- orthorhombic InN₅Sc₄ (#71): SevenNet-0+D3(BJ) (machine-learned potential) incompressibility 193 GPa
- K2AlInTe4 (I-42m): PET-OMat-S+D3(BJ) (machine-learned potential) incompressibility 21 GPa